HSE06+SOC gives conduction-band electrons in rhombohedral HgCdTeS (R3m) a S at carrier concentration 1e+18 cm⁻³ and T = 300 K of -89 μV K⁻¹ and a S at carrier concentration 1e+19 cm⁻³ and T = 300 K of -56 μV K⁻¹.
r2SCAN+SOC predicts that conduction-band electrons in orthorhombic La4SiO8 (Pnma) (remark: The electrons are so heavy that they may hop rather than move in bands, which the calculation assumes) has a S at carrier concentration 1e+18 cm⁻³ and T = 300 K of -730 μV K⁻¹, a S at carrier concentration 1e+19 cm⁻³ and T = 300 K of -532 μV K⁻¹, a S at carrier concentration 1e+20 cm⁻³ and T = 300 K of -333 μV K⁻¹ and a S at carrier concentration 1e+21 cm⁻³ and T = 300 K of -139 μV K⁻¹.
HSE06+SOC predicts that conduction-band electrons in alpha-Y2Si2O7 has a S at carrier concentration 1e+21 cm⁻³ and T = 300 K of -5 μV K⁻¹.
r2SCAN+SOC gives conduction-band electrons in orthorhombic antiperovskite Sr3SiO (remark: The undoped crystal's own electrons and holes change the coefficient by 10 μV/K or more up to 10¹⁸ per cm³ at 600 K and up to 10¹⁹ at 900 K, and the second set's often at heavier doping and lower temperature too. Those values hang on the gap, and on giving electrons and holes the same relaxation time. r2SCAN usually makes a gap too narrow. HSE06 gives these bands a gap of 0.71 eV) a S at carrier concentration 1e+21 cm⁻³ and T = 300 K of -24 μV K⁻¹.
r2SCAN+SOC predicts that hole transport in monoclinic Sr2AlSiP (P21/m) (remark: The undoped crystal's own electrons and holes change the coefficient by 10 μV/K or more up to 10¹⁸ per cm³ at 600 K and up to 10¹⁹ at 900 K, and the second set's often at heavier doping and lower temperature too. Those values hang on the gap, and on giving electrons and holes the same relaxation time. r2SCAN usually makes a gap too narrow. HSE06 gives these bands a gap of 0.73 eV) has a S at carrier concentration 1e+21 cm⁻³ and T = 300 K of 8 μV K⁻¹.
r2SCAN+SOC gives conduction-band electrons in orthorhombic Y2W3O12 (Pbcn) a S at carrier concentration 1e+21 cm⁻³ and T = 300 K of -53 μV K⁻¹.
r2SCAN+SOC gives holes in Sr2Pd3P3 (Immm) (remark: The undoped crystal's own electrons and holes change the coefficient by 10 μV/K or more up to 10²¹ per cm³ at 300 K, up to 10²¹ at 600 K and up to 10²¹ at 900 K, and the second set's often at heavier doping and lower temperature too. Those values, of which some even have their sign reversed, hang on the overlap, and on giving electrons and holes the same relaxation time. r2SCAN can close a real gap) a S at carrier concentration 1e+18 cm⁻³ and T = 300 K of 0 μV K⁻¹, a S at carrier concentration 1e+19 cm⁻³ and T = 300 K of 0 μV K⁻¹, a S at carrier concentration 1e+20 cm⁻³ and T = 300 K of 0 μV K⁻¹ and a S at carrier concentration 1e+21 cm⁻³ and T = 300 K of 1 μV K⁻¹.
r2SCAN+SOC predicts that electrons in RbCdZrF7 (Cmcm) has a S at carrier concentration 1e+21 cm⁻³ and T = 300 K of -1 μV K⁻¹.